First-principles data

At the PBEsol level, Gd-substituted m-phase Hf0.5Zr0.5O2 (P21/c) with a Gd cation fraction of 6.25% and a compensating O-vacancy fraction of 1.56% (coherent with the (001) plane of the polar phase at +3% biaxial strain, in its own most stable orientation, one SQS supercell (Hf15Zr15Gd2O63)) (remark: not checked against measurements) shows a shortest edge of the pseudocubic cell of 5.125 Å, a middle edge of the pseudocubic cell of 5.204 Å and a longest edge of the pseudocubic cell of 5.417 Å.
According to LDA, tetragonal (P42/nmc) HfO2 co-doped with Gd on 6.25% and Ce on 3.12% of the cation sites, with compensating vacancies on 1.56% of the O sites (relaxed lattice parameters and positions (zero stress), one Hf29Gd2CeO63 SQS, no configurational averaging) (remark: not checked against measurements) has a shortest edge of the pseudocubic cell of 5.045 Å, a middle edge of the pseudocubic cell of 5.059 Å and a longest edge of the pseudocubic cell of 5.096 Å.
According to PBEsol, N-doped antipolar Pbca HfO2 (3.12% of anion sites) with charge-compensating vacancies on 1.56% of the O sites (Hf32O61N2 supercell, zero stress) (remark: not checked against measurements) has a shortest edge of the pseudocubic cell of 4.996 Å, a middle edge of the pseudocubic cell of 5.065 Å and a longest edge of the pseudocubic cell of 5.215 Å.
According to r²SCAN, (Si, Sn)-codoped t-ZrO2 (P42/nmc) with dopants on 6.25% and 6.25% of cation sites, respectively (relaxed lattice parameters and positions (zero stress), one Zr28Si2Sn2O64 SQS, no configurational averaging) (remark: not checked against measurements; the tetragonal cell is distorted, and is tetragonal only on average) has a shortest edge of the pseudocubic cell of 5.063 Å, a middle edge of the pseudocubic cell of 5.075 Å and a longest edge of the pseudocubic cell of 5.280 Å.